α-quartz SiO2(0001) with 9.7 geminal silanols per nm², surface Si atom (bonded to 4 O, and to C of the adsorbate; 0.9 Å below the adsorbate-free surface's top heavy atom) beside intact adsorbed CH2, coverage 0.70 per nm² | PBEsol ΔSCF on r2SCAN+rVV10 geometries (remark: its lab check passed, but had no case like this; at best metastable, as a reacted form is lower) | BE(Si 2p3/2) relative to E_vac of the surface prior to adsorption (single-line experimental calibration): 107.78 eV | silicon 2p3/2 core-electron binding energy shift (ΔCEBE) from the same level in the substrate: -0.66 eV
bare β-Si3N4 (10-10) surface, surface Si atom (bonded to 3 N, and to N of the adsorbate; 0.4 Å above the adsorbate-free surface's top heavy atom; Si-N 1.69 to 1.82 Å, Si-adsorbate N 1.72 Å) beside reacted Hf(NMe2)4 (split into C6H17HfN3 (on N and Si), H (on N) and C2H6N (on Si)), coverage 0.76 per nm² | PBEsol ΔSCF on r2SCAN+rVV10 geometries (remark: its lab check passed, but had no case like this; other products may be lower) | BE(Si 2p3/2) relative to E_vac of the surface prior to adsorption (single-line experimental calibration): 107.76 eV | silicon 2p3/2 core-electron binding energy shift (ΔCEBE) from the same level in the substrate: 0.49 eV
clean Si(100)-p(2×2) with buckled dimers, surface Si atom (bonded to 3 Si, and to N of the adsorbate; 0.3 Å below the adsorbate-free surface's top heavy atom) beside intact adsorbed SiH2(NHtBu)2, coverage 0.42 per nm² | HSE06 ΔSCF on r2SCAN+rVV10 geometries (remark: its lab check passed, but had no case like this; at best metastable, as a reacted form is lower) | BE(Si 2p3/2) relative to E_vac of the surface prior to adsorption (single-line experimental calibration): 105.06 eV | silicon 2p3/2 core-electron binding energy shift (ΔCEBE) from the same level in the substrate: 0.77 eV
amorphous Al2O3 with 7.2 F per nm², Si atom (bonded to H and 3 Cl) of intact adsorbed SiHCl3, coverage 0.90 per nm² | HSE06 ΔSCF on r2SCAN+rVV10 geometries (remark: its lab check passed, but had no case like this; one small patch, and a learned potential made the glass; the surface is metastable, as it has a lower form; at best metastable, as a reacted form is lower) | BE(Si 2p3/2) relative to E_vac of the surface prior to adsorption (single-line experimental calibration): 109.73 eV